## Sr4Te3 [R-3m]
vdW-DF3-opt2 results
theoretical VBM–CBM gap: 0.0 eV